DFT results

FeCo4Ga in C2/m, no. 12
functional: r2SCAN meta-GGA
formation energy: -0.11 eV per atom

RbCeHgO3 in C2/m, no. 12
functional: r2SCAN meta-GGA
formation energy: -2.22 eV per atom

Au5Ge3F in P1, no. 1
functional: r2SCAN meta-GGA
formation energy: -0.23 eV per atom

Li6Mn2O5F3 in Cc, no. 9
functional: r²SCAN+U
formation energy: -2.50 eV per atom

LaGaO2 in P21
functional: r2SCAN meta-GGA
formation energy: -2.72 eV per atom

lithium rhodate(IV) in C2/m, no. 12
functional: r2SCAN meta-GGA
formation energy: -1.59 eV per atom

Ta4C3 in Cmmm, no. 65, NM calculation
functional: r2SCAN meta-GGA
formation energy: -0.66 eV per atom

PdSi6 in P3m1
functional: r2SCAN meta-GGA
formation energy: -0.11 eV per atom

FeNiSi in Pnma, no. 62, NM calculation
functional: r2SCAN meta-GGA
formation energy: -0.19 eV per atom

BaWF8 in P2_1/c, no. 14
functional: r2SCAN meta-GGA
formation energy: -3.31 eV per atom

Sr2(C2O4)(O2) in Cmmm, no. 65
functional: r2SCAN meta-GGA
formation energy: -1.89 eV per atom
experiment: SrCO3 (Pnma): formation enthalpy = -1220.1 kJ/mol (298 K)

NiCoScF7 in P2_1/c, no. 14
functional: r²SCAN+U
formation energy: -3.09 eV per atom

BiMoSbSe5 in R3m, no. 160
functional: r²SCAN+rVV10
formation energy: -0.28 eV per atom

Ni2HfZrS6 in P3m1
functional: r²SCAN+rVV10
formation energy: -1.21 eV per atom

YWSbO7 in P21/c
functional: r²SCAN+rVV10
formation energy: -2.54 eV per atom

HfZrSnO6 in P2_1/c, no. 14, NM calculation
functional: r²SCAN+rVV10
formation energy: -3.18 eV per atom

CuAl2O4 in C2/m
functional: r²SCAN+U+rVV10
formation energy: -2.56 eV per atom
experiment: CuAl2O4 (Fd-3m): formation enthalpy = -1823 kJ/mol (298 K)

RuIrO3 in P1, no. 1
functional: r2SCAN meta-GGA
formation energy: -0.93 eV per atom

ZnSnP2 in P-4m2
functional: r²SCAN+rVV10
formation energy: -0.26 eV per atom
experiment: ZnSnP2 (I-42d): formation enthalpy = -86.6 kJ/mol

Sr3PtTe4 in P4/nmm
functional: r2SCAN meta-GGA
formation energy: -1.50 eV per atom

Ir2SiO6 in Pnma, no spin
functional: r2SCAN meta-GGA
formation energy: -1.41 eV per atom

hcp elemental iron in P6_3/mmc, no. 194
functional: r2SCAN meta-GGA
formation energy: 0.17 eV per atom

Nb2InSn in C2/m
functional: r2SCAN meta-GGA
formation energy: -0.14 eV per atom

Lu3CuO5 in P-3c1
functional: r2SCAN meta-GGA
formation energy: -3.18 eV per atom

MgTiNb2 in P4/nmm, no. 129
functional: r2SCAN meta-GGA
formation energy: 0.04 eV per atom

Bi2MnSnS6 in C2/m, no. 12
functional: r²SCAN+rVV10
formation energy: -0.59 eV per atom

hexagonal antiperovskite Ba3SbN in P6_3/mmc, no. 194
functional: r2SCAN meta-GGA
formation energy: -1.09 eV per atom

ScZn2Ga in P3m1, no. 156
functional: r2SCAN meta-GGA
formation energy: -0.44 eV per atom

SnGeC in C2/m, no. 12
functional: r2SCAN meta-GGA
formation energy: 0.07 eV per atom

Ra2Sr2Ag2PbBi2Te6 in R-3m, no. 166
functional: r²SCAN+rVV10
formation energy: -1.10 eV per atom

SbSe in P-3m1
functional: r²SCAN+D4
formation energy: -0.22 eV per atom

La2Ge2VN5 in C2/c, no. 15
functional: r2SCAN meta-GGA
formation energy: -0.96 eV per atom